First-principles data

At the rev-vdW-DF2 on r²SCAN+rVV10 geometries level, one CH4 molecule on free-standing graphene with a hexagonal pore made by removing one C6 ring (remark: r2SCAN+rVV10 missed its lab check on the few such cases measured; one such state, which may not be the lowest) shows an energy of the dissociatively chemisorbed state relative to the isolated molecule and sheet of -8.72 eV.